Computed values

Q: What does r²SCAN give for SrPd2Bi2 (space group P4/nmm, No. 129)?
A: The theoretical density is 9.32 g/cm3, the ΔE vs. competing phases is -15 meV per atom, the cohesive energy (E_coh) is 3.54 eV/atom and the N(E_F) is 0.46 per eV per atom.

Task: estimate the r2SCAN+rVV10 result for Pd8GeS (space group P-4, No. 81).
Answer: theoretical density 10.64 g/cm3, ΔE vs. competing phases 40 meV per atom, cohesive energy (E_coh) 4.53 eV/atom and N(E_F) 0.50 per eV per atom